Simulation summary

a-In-Zn-O (cation ratio In:Zn = 1:2), O atom (bonded to 4 Zn at 1.96 to 2.09 Å), no defects, quench #5 by r2SCAN with semicore states (remark: such values missed their lab check; a learned potential made the glass) → NQCC C_Q for ¹⁷O 2.14 MHz
a-In-Zn-O (cation ratio In:Zn = 5:1), O atom (bonded to 1 In and 3 Zn at 2.02 to 2.10 Å), no defects, quench #3 by r2SCAN with semicore states (remark: such values missed their lab check; a learned potential made the glass) → NQCC C_Q for ¹⁷O -2.90 MHz
a-InGaZnO (In:Ga:Zn = 1:4:1), O atom (bonded to 2 In and 1 Ga; 2.46 Å from the defect) at interstitial H (charge -1; as H on metal; nearest metals Ga at 1.8 Å, In at 1.9 Å, Ga at 2.2 Å, Ga at 3.2 Å and Ga at 3.3 Å) by r2SCAN meta-GGA (remark: such values missed their lab check; a learned potential made the glass; usually not the lowest form at this charge; includes a lasting rearrangement of the glass) → NQCC C_Q for ¹⁷O 5.66 MHz, EFG tensor asymmetry 0.20
amorphous In-Ga-Zn oxide (In:Ga:Zn = 3:2:1), O atom (bonded to 2 In and 2 Zn; 3.81 Å from the defect) at an O vacancy (charge +2; the missing O was bonded to 2 In, 1 Ga and 1 Zn; nearest metals In at 2.4 Å, In at 2.5 Å, Ga at 2.6 Å, Zn at 2.9 Å and Zn at 3.0 Å) by LAK on r2SCAN geometries (remark: such values missed their lab check; a learned potential made the glass) → NQCC C_Q for ¹⁷O 2.19 MHz
a-In-Zn-O (cation ratio In:Zn = 1:3), O atom (bonded to 2 In and 2 Zn; 3.06 Å from the defect) at interstitial H (charge -1; as H on metal; nearest metals Zn at 1.6 Å, Zn at 1.7 Å, Zn at 2.7 Å, In at 2.9 Å and Zn at 3.2 Å) by HSE06 on r2SCAN geometries (remark: such values missed their lab check; a learned potential made the glass; usually not the lowest form at this charge; includes a lasting rearrangement of the glass) → NQCC C_Q for ¹⁷O 1.40 MHz
a-In-Ga-O (cation ratio In:Ga = 3:1), O atom (bonded to 1 In and 2 Ga; 2.79 Å from the defect) at interstitial H (charge -1; as H on metal; nearest metals Ga at 1.6 Å, In at 2.4 Å, In at 3.1 Å, In at 3.3 Å and Ga at 3.6 Å) by r2SCAN meta-GGA (remark: such values missed their lab check; a learned potential made the glass; usually not the lowest form at this charge; includes a lasting rearrangement of the glass; the sign means little, as η is near 1) → NQCC C_Q for ¹⁷O -4.90 MHz, EFG tensor asymmetry 0.91
a-InGaZnO (In:Ga:Zn = 2:1:3), O atom (bonded to 1 In and 3 Zn at 1.93 to 2.21 Å), no defects, quench #6 by LAK on r2SCAN geometries (remark: such values missed their lab check; a learned potential made the glass) → NQCC C_Q for ¹⁷O 3.62 MHz
amorphous InGaZnO4 of low density (4.75 g/cm³), O atom (bonded to 2 In and 1 Ga; 3.37 Å from the defect) at an O vacancy (charge +2; the missing O was bonded to 2 In and 1 Ga; nearest metals Ga at 2.1 Å, In at 2.3 Å, In at 3.2 Å, In at 3.2 Å and Zn at 4.0 Å) by LAK on r2SCAN geometries (remark: such values missed their lab check; a learned potential made the glass; includes a lasting rearrangement of the glass) → NQCC C_Q for ¹⁷O 4.22 MHz
amorphous In-Ga-Zn oxide (In:Ga:Zn = 2:1:1), O atom (neighbours Zn at 1.93 Å (which has 4 O), In at 2.14 Å (5 O), In at 2.16 Å (6 O), In at 2.47 Å (5 O); 2.23 Å from the defect) at an O vacancy holding one H (charge -1; as H on metal; the missing O was bonded to 3 In and 1 Zn; nearest metals In at 1.8 Å, In at 2.1 Å, Zn at 2.2 Å, In at 2.3 Å and Ga at 3.2 Å) by r2SCAN meta-GGA (remark: such values missed their lab check; a learned potential made the glass; it may ionize in a larger cell; metals trap two of the electrons, and in HSE06 such forms are almost never as stable as charge +1) → NQCC C_Q for ¹⁷O -3.46 MHz, EFG tensor asymmetry 0.80
a-Ga-Zn-O (cation ratio Ga:Zn = 1:5), O atom (bonded to 4 Zn; 3.64 Å from the defect) at interstitial H (charge +1; as a hydroxyl; nearest metals Zn at 2.3 Å, Zn at 2.5 Å, Zn at 2.5 Å, Zn at 2.6 Å and Zn at 2.7 Å) by r2SCAN meta-GGA (remark: such values missed their lab check; a learned potential made the glass) → NQCC C_Q for ¹⁷O -1.54 MHz, EFG tensor asymmetry 0.67
a-In-Ga-O (cation ratio In:Ga = 1:5), O atom (bonded to 3 Ga; 2.96 Å from the defect) at interstitial H (charge -1; as a hydroxyl; nearest metals Ga at 2.6 Å, In at 2.7 Å, Ga at 2.8 Å, Ga at 3.1 Å and Ga at 3.2 Å) by HSE06 on r2SCAN geometries (remark: such values missed their lab check; a learned potential made the glass; metals trap two of the electrons, and in HSE06 such forms are almost never as stable as charge +1; includes a lasting rearrangement of the glass) → NQCC C_Q for ¹⁷O 6.50 MHz
a-Ga-Zn-O (cation ratio Ga:Zn = 5:1), O atom (bonded to 4 Ga; to 3 Ga without the defect; 3.62 Å from the defect) at an O vacancy with two H 2.7 and 4.2 Å away (charge +2; as one H on metal and a hydroxyl; the missing O was bonded to 3 Ga; the metals nearest to the vacant site are Ga at 2.0 Å, Ga at 2.1 Å, Ga at 2.4 Å, Ga at 2.8 Å and Ga at 3.4 Å) by HSE06 on r2SCAN geometries (remark: such values missed their lab check; a learned potential made the glass) → NQCC C_Q for ¹⁷O 2.39 MHz
a-Ga-Zn-O (cation ratio Ga:Zn = 1:1), O atom (bonded to 2 Ga and 2 Zn; 3.73 Å from the defect) at interstitial H (charge -1; as H on metal; nearest metals Zn at 1.7 Å, Ga at 1.8 Å, Zn at 2.6 Å, Ga at 2.7 Å and Zn at 2.7 Å) by r2SCAN meta-GGA (remark: such values missed their lab check; a learned potential made the glass; usually not the lowest form at this charge) → NQCC C_Q for ¹⁷O 2.36 MHz, EFG tensor asymmetry 0.28
a-InGaZnO (In:Ga:Zn = 10:1:1), O atom (bonded to 2 In and 1 Ga; 2.51 Å from the defect) at interstitial H (charge -1; as H on metal; nearest metals In at 1.8 Å, Ga at 2.3 Å, In at 2.9 Å, In at 2.9 Å and In at 3.7 Å) by LAK on r2SCAN geometries (remark: such values missed their lab check; a learned potential made the glass; usually not the lowest form at this charge) → NQCC C_Q for ¹⁷O 4.67 MHz
a-InGaZnO (In:Ga:Zn = 1:3:6), O atom (bonded to 2 In and 2 Zn; 2.47 Å from the defect) at an O vacancy holding two H (charge 0; as two H on metals; the missing O was bonded to 3 In and 1 Zn; nearest metals Zn at 2.3 Å, In at 2.3 Å, In at 2.4 Å, In at 2.5 Å and In at 3.0 Å) by LAK on r2SCAN geometries (remark: such values missed their lab check; a learned potential made the glass) → NQCC C_Q for ¹⁷O -2.65 MHz
amorphous In-Zn oxide (In:Zn = 1:1), O atom (bonded to 2 In and 2 Zn; 3.58 Å from the defect) at interstitial H (charge +1; as a hydroxyl; nearest metals In at 2.6 Å, In at 2.6 Å, In at 2.8 Å, Zn at 2.9 Å and Zn at 3.1 Å) by HSE06 on r2SCAN geometries (remark: such values missed their lab check; a learned potential made the glass) → NQCC C_Q for ¹⁷O -3.12 MHz
amorphous Ga-Zn oxide (Ga:Zn = 1:2), O atom (bonded to 1 Ga and 2 Zn; to 1 Ga and 3 Zn without the defect; 3.77 Å from the defect) at an O vacancy with one H 3.8 Å away (charge -1; as H on metal; the missing O was bonded to 2 Ga and 1 Zn; the metals nearest to the vacant site are Zn at 1.7 Å, Ga at 1.8 Å, Zn at 2.1 Å, Zn at 2.4 Å and Zn at 2.8 Å) by r2SCAN meta-GGA (remark: such values missed their lab check; a learned potential made the glass; metals trap two of the electrons, and in HSE06 such forms are almost never as stable as charge +1) → NQCC C_Q for ¹⁷O 3.70 MHz, EFG tensor asymmetry 0.51
a-In-Zn-O (cation ratio In:Zn = 2:1), O atom (bonded to 3 In; 3.38 Å from the defect) at an O vacancy (charge 0; the missing O was bonded to 4 In; nearest metals In at 1.4 Å, In at 2.0 Å, In at 2.4 Å, In at 2.8 Å and Zn at 3.7 Å) by r2SCAN meta-GGA (remark: such values missed their lab check; a learned potential made the glass) → NQCC C_Q for ¹⁷O 4.90 MHz, EFG tensor asymmetry 0.31
amorphous In-Ga oxide (In:Ga = 2:1), O atom (bonded to 3 Ga; 3.00 Å from the defect) at an O vacancy (charge +2; the missing O was bonded to 3 In and 1 Ga; nearest metals Ga at 1.8 Å, In at 2.1 Å, In at 2.1 Å, In at 2.6 Å and Ga at 3.8 Å) by r2SCAN meta-GGA (remark: such values missed their lab check; a learned potential made the glass; includes a lasting rearrangement of the glass) → NQCC C_Q for ¹⁷O 5.89 MHz, EFG tensor asymmetry 0.46
a-InGaZnO (In:Ga:Zn = 4:1:1), O atom (bonded to 3 In and 1 Zn; 3.23 Å from the defect) at an O vacancy holding one H (charge -1; as H on metal; the missing O was bonded to 3 In; nearest metals In at 2.0 Å, In at 2.1 Å, In at 2.3 Å, In at 3.1 Å and In at 3.3 Å) by LAK on r2SCAN geometries (remark: such values missed their lab check; a learned potential made the glass; metals trap two of the electrons, and in HSE06 such forms are almost never as stable as charge +1; includes a lasting rearrangement of the glass) → NQCC C_Q for ¹⁷O -2.35 MHz
amorphous In-Zn oxide (In:Zn = 1:5), O atom (bonded to 3 Zn; to 4 Zn without the defect; 2.97 Å from the defect) at an O vacancy holding two H (charge 0; as two H on metals; the missing O was bonded to 4 Zn; nearest metals Zn at 1.7 Å, Zn at 2.0 Å, Zn at 2.1 Å, Zn at 2.6 Å and In at 3.1 Å) by HSE06 on r2SCAN geometries (remark: such values missed their lab check; a learned potential made the glass) → NQCC C_Q for ¹⁷O 3.55 MHz
a-InGaZnO (In:Ga:Zn = 2:1:2), O atom (bonded to 3 In and 1 Ga; 3.96 Å from the defect) at interstitial H (charge -1; as a hydroxyl; nearest metals In at 2.7 Å, Zn at 2.7 Å, Zn at 2.7 Å, Ga at 2.9 Å and Zn at 3.0 Å) by r2SCAN meta-GGA (remark: such values missed their lab check; a learned potential made the glass; metals trap two of the electrons, and in HSE06 such forms are almost never as stable as charge +1; includes a lasting rearrangement of the glass) → NQCC C_Q for ¹⁷O 3.15 MHz, EFG tensor asymmetry 0.62
amorphous In-Ga-Zn oxide (In:Ga:Zn = 1:1:4), O atom (bonded to 1 In, 1 Ga and 2 Zn; 3.05 Å from the defect) at an O vacancy holding two H (charge +2; as one H on metal and a hydroxyl; the missing O was bonded to 2 In and 2 Zn; nearest metals In at 1.9 Å, Zn at 2.1 Å, Zn at 2.2 Å, Ga at 3.1 Å and In at 3.2 Å) by LAK on r2SCAN geometries (remark: such values missed their lab check; a learned potential made the glass) → NQCC C_Q for ¹⁷O 3.06 MHz
amorphous In-Ga-Zn oxide (In:Ga:Zn = 1:2:1), O atom (bonded to 2 Ga and 1 Zn; 3.34 Å from the defect) at interstitial H (charge -1; as H on metal; nearest metals In at 1.7 Å, Ga at 2.5 Å, Ga at 3.1 Å, Ga at 3.1 Å and In at 3.2 Å) by HSE06 on r2SCAN geometries (remark: such values missed their lab check; a learned potential made the glass; usually not the lowest form at this charge) → NQCC C_Q for ¹⁷O 5.92 MHz
a-Ga-Zn-O (cation ratio Ga:Zn = 2:1), O atom (of a hydroxyl; neighbours Zn at 1.91 Å (which has 4 O), Ga at 2.03 Å (5 O); H at 0.974 Å; 0.97 Å from the defect) at interstitial H (charge +1; as a hydroxyl; nearest metals Zn at 2.4 Å, Zn at 2.5 Å, Ga at 2.6 Å, Zn at 2.7 Å and Ga at 3.0 Å) by LAK on r2SCAN geometries (remark: such values missed their lab check; a learned potential made the glass; includes a lasting rearrangement of the glass; the sign means little, as η is near 1) → NQCC C_Q for ¹⁷O 5.73 MHz, EFG tensor asymmetry 0.92
a-In-Ga-O (cation ratio In:Ga = 1:2), O atom (bonded to 3 Ga; 2.89 Å from the defect) at an O vacancy (charge 0; the missing O was bonded to 3 Ga; nearest metals Ga at 1.5 Å, In at 2.2 Å, Ga at 2.8 Å, Ga at 2.9 Å and Ga at 3.4 Å) by r2SCAN meta-GGA (remark: such values missed their lab check; a learned potential made the glass) → NQCC C_Q for ¹⁷O 5.30 MHz, EFG tensor asymmetry 0.73
a-InGaZnO (In:Ga:Zn = 3:1:1), O atom (bonded to 3 In and 1 Ga; 3.42 Å from the defect) at interstitial H (charge +1; as a hydroxyl; nearest metals Zn at 2.2 Å, In at 2.4 Å, In at 2.6 Å, Ga at 2.6 Å and In at 2.9 Å) by LAK on r2SCAN geometries (remark: such values missed their lab check; a learned potential made the glass) → NQCC C_Q for ¹⁷O -2.49 MHz